First-principles data

Q: What does hybrid DFT (HSE06) give for Zr4CN3(11-20) surface (P-3m1, trigonal) (8.0-Å-thick slab)?
A: The E_vac − EF is 3.6 eV.

Q: What does DFT (r2SCAN) give for the (010) surface of In2Al2AsSb3 (P1) (8.8 Å film)?
A: The electron affinity (EA) is 3.9 eV.

Q: What does AM05 give for a Li_i (q = 0) center in cubic CdO2 (24-atom supercell, Cd-rich conditions) (remark: doubtful: it includes the strain energy of another functional's geometry)?
A: The formation energy E_f is -0.6 eV.

Q: What does optB86b-vdW give for ordered InP0.5As0.5(010) surface (Pmc21, orthorhombic) (7.3-Å-thick slab) (remark: doubtful: it includes the strain energy of another functional's geometry)?
A: The specific surface energy is 0.6 J/m^2.

Task: estimate the DFT (LDA) result for a 2D form of AgPbI3 (Cmc21, orthorhombic) (2 layers thick).
Answer: ionisation energy 6.3 eV

Task: estimate the HSE06+BSE result for CsLiSeO4 (F-43m).
Answer: exciton binding energy (lowest direct state) 2.443 eV and refractive index at 589 nm including excitonic effects 1.631

Task: estimate the PET-MAD-S 1.6 (machine-learned potential) result for Hf2PdCu (P4/mmm, tetragonal).
Answer: average volume per atom 17 Å³ per atom

Q: What does DFT (LDA) give for LaBi2Sb2(010) surface (Cmcm, orthorhombic) (13.7-Å-thick slab)?
A: The computed bandgap energy is 0.0 eV.

Q: What does hybrid DFT (HSE06) give for InGaAlAs3(11-20) surface (P3m1, trigonal) (10.3-Å-thick slab)?
A: The ionisation energy is 5.5 eV.

Task: estimate the r2SCAN+D3(BJ)+SOC result for La3ZnIn2(10-10) surface (P-3m1, trigonal) (4.7-Å-thick slab).
Answer: E_vac − EF 2.9 eV

Q: What does DFT (r2SCAN) give for a Te_S center in ordered LaSe0.5S0.5 (P4/mmm, tetragonal) (1-in-8 replacement)?
A: The lattice constant a is 4.273 Å, the lattice parameter c is 6.042 Å, the average bond length at the dopant site (6 nearest neighbors) is 3.185 Å and the relative change in volume per atom is 1.982 %.

Task: estimate the hybrid DFT (HSE06) result for a V_Ga (q = 0) center (7-fold site) in Y3Cu2Ga7 (C2/m, monoclinic) (36 atoms per supercell).
Answer: DOS within ~0.4 eV of EF 0.320 states/eV per atom

Task: estimate the hybrid DFT (HSE06) result for AgH3NBr(010) surface (P21/m, monoclinic) (14.8-Å-thick slab).
Answer: computed bandgap energy 3.7 eV

Q: What does vdW-DF-cx give for GaAl5As5Sb (P3m1)?
A: The computed gap between the highest occupied and lowest unoccupied levels is 0.189 eV.

Task: estimate the optPBE-vdW result for an Ag_Pt center (10-fold site) in MoPt2Si3 (Pmc21, orthorhombic) (1-in-8 replacement) (remark: doubtful: it includes the strain energy of another functional's geometry).
Answer: substitutional energy 2.0 eV

Q: What does hybrid DFT (HSE06) give for K4AuCuP2 (C2/m, monoclinic)?
A: The computed bandgap energy is 1.7 eV.

Q: What does rMS-RPBEl give for a neutral In-on-Pt antisite in Pt3In8Ga (Pm-3m) (24-atom cell, from the pure elements) (remark: doubtful: it includes the strain energy of another functional's geometry)?
A: The formation energy E_f is 2.1 eV.

Q: What does DFT-PBEsol give for Ta3Nb4CN6 (I4mm, tetragonal)?
A: The DOS within ~0.4 eV of EF is 0.406 states/eV per atom.

Q: What does DFT (r2SCAN) give for Bi substituting for Al in Ti3AlC (Pm-3m) (1 in 8)?
A: The lattice constant a is 4.180 Å, the average bond length at the dopant site (12 nearest neighbors) is 3.026 Å and the relative change in volume per atom is 0.913 %.

Q: What does hybrid DFT (HSE06) give for MgPd3Au3(10-10) surface (P63/m, hexagonal) (12.8-Å-thick slab)?
A: The computed bandgap energy is 0.0 eV.

Q: What does r2SCAN+rVV10 give for CaY2Ru (P4/mmm) (remark: doubtful)?
A: The Fermi-surface average of vF is 2.956 10⁵ m/s.

Q: What does rVV10 give for a 2D form of AuI (C2/m, monoclinic) (4 layers thick) (remark: doubtful)?
A: The me* is 1.03 mₑ.

Task: estimate the MACE-MPA-0 (machine-learned potential) result for TiWMo4Cr2C8 (Fmm2, orthorhombic).
Answer: average volume per atom 10 Å³ per atom

Task: estimate the BEEF-vdW result for a Mo_W center in W2Cr2CN3 (P-6m2, hexagonal) (doped with 5.56% molybdenum).
Answer: DOS within ~0.4 eV of EF 0.584 states/eV per atom